Computed values

We ran r2SCAN+rVV10 on KGaI2 (space group Cm) and found that its electron effective mass mn* (density of states) is 0.66 m0, its electron effective density of states (Nc) at room temperature is 1.3e+19 per cm³, its energy of the next conduction band above the lowest one is 0.29 eV, its effective mass of holes is 0.40 m0, its mh* (DOS) is 0.62 m0 and its effective density of states in the valence band at room temperature is 1.2e+19 per cm³. We ran r2SCAN+rVV10 on As2S3 (space group Pnma) and found that its electron effective mass mn* (density of states) is 1.6 m0, its electron effective density of states (Nc) at room temperature is 5.2e+19 per cm³, its energy of the next conduction band above the lowest one is 0.00 eV, its effective mass of holes is 1.8 m0, its mh* (DOS) is 5.9 m0 and its effective density of states in the valence band at room temperature is 3.6e+20 per cm³. We ran r2SCAN on SiO₂ (space group Cmc2₁) and found that its electron effective mass mn* (density of states) is 0.60 m0, its electron effective density of states (Nc) at room temperature is 1.2e+19 per cm³, its energy of the next conduction band above the lowest one is 1.07 eV, its effective mass of holes is 8.0 m0, its mh* (DOS) is 7.3 m0 and its effective density of states in the valence band at room temperature is 4.9e+20 per cm³. We ran r2SCAN+rVV10 on Sn(BF₄)I (space group C2/m) and found that its electron effective mass mn* (density of states) is 1.9 m0, its electron effective density of states (Nc) at room temperature is 6.4e+19 per cm³, its energy of the next conduction band above the lowest one is 0.35 eV, its effective mass of holes is 2.6 m0, its mh* (DOS) is 5.6 m0 and its effective density of states in the valence band at room temperature is 3.3e+20 per cm³. When C₄H₁₂Cu₃N₂₀ (space group P1̄) is calculated with r2SCAN+rVV10, the electron effective mass mn* (density of states) is 11 m0, the electron effective density of states (Nc) at room temperature is 9.3e+20 per cm³, the E(next same-spin CB) − E(lowest CB) is 0.03 eV, the effective mass of holes is 15 m0, the intralayer hole effective mass is 11 m0 and the mh* (DOS) is 8.5 m0. When Er₂H₂IBr₃ (space group P3m1) is calculated with r2SCAN+rVV10, the electron effective mass mn* (density of states) is 3.9 m0, the electron effective density of states (Nc) at room temperature is 2e+20 per cm³, the energy of the next conduction band above the lowest one is 0.18 eV, the effective mass of holes is 1.8 m0, the mh* (DOS) is 3.8 m0 and the effective density of states in the valence band at room temperature is 1.8e+20 per cm³. We ran r2SCAN+rVV10 on RbZnPuSe3 (space group Cmcm) and found that its electron effective mass mn* (density of states) is 4.5 m0, its electron effective density of states (Nc) at room temperature is 2.4e+20 per cm³, its E(next same-spin CB) − E(lowest CB) is 0.07 eV, its spin splitting between the conduction band edges is 0.98 eV, its effective mass of holes is 1.1 m0 and its mh* (DOS) is 1.5 m0. When K₄U₃MoO₁₂ (space group I4/mmm) is calculated with r2SCAN+U, the electron effective mass mn* (density of states) is 19 m0, the electron effective density of states (Nc) at room temperature is 2e+21 per cm³, the E(next same-spin CB) − E(lowest CB) is 0.00 eV, the spin splitting between the conduction band edges is 0.02 eV, the effective mass of holes is 42 m0 and the mh* (DOS) is 18 m0. We ran r2SCAN on Rb₃PbNp₂O₉ (space group P3̄m1) and found that its electron effective mass mn* (density of states) is 11 m0, its electron effective density of states (Nc) at room temperature is 9.5e+20 per cm³, its E(next same-spin CB) − E(lowest CB) is 0.93 eV, its effective mass of holes is 18 m0, its mh* (DOS) is 9.7 m0 and its effective density of states in the valence band at room temperature is 7.6e+20 per cm³. When K2UGeO6 (space group P42/m) is calculated with r2SCAN, the electron effective mass mn* (density of states) is 43 m0, the electron effective density of states (Nc) at room temperature is 7e+21 per cm³, the energy of the next conduction band above the lowest one is 0.00 eV, the effective mass of holes is 4.5 m0, the mh* (DOS) is 6.4 m0 and the effective density of states in the valence band at room temperature is 4e+20 per cm³. We ran r2SCAN+rVV10 on C₁₆H₂₁ClNRu (space group P1̄) and found that its electron effective mass mn* (density of states) is 13 m0, its electron effective density of states (Nc) at room temperature is 1.1e+21 per cm³, its energy of the next conduction band above the lowest one is 1.05 eV, its effective mass of holes is 13 m0, its mh* (DOS) is 11 m0 and its effective density of states in the valence band at room temperature is 9.3e+20 per cm³. When Cs₄RbCl₅ (space group Immm) is calculated with r2SCAN+rVV10, the electron effective mass mn* (density of states) is 0.42 m0, the electron effective density of states (Nc) at room temperature is 6.8e+18 per cm³, the energy of the next conduction band above the lowest one is 0.49 eV, the effective mass of holes is 6.1 m0, the mh* (DOS) is 21 m0 and the effective density of states in the valence band at room temperature is 2.5e+21 per cm³.